1. rhombohedral C5Ge9 (R3m): r²SCAN cell volume per atom 14.7 A^3/atom
2. K2Pd2PtTe4 (C2/m): r²SCAN cell volume per atom 31.1 A^3/atom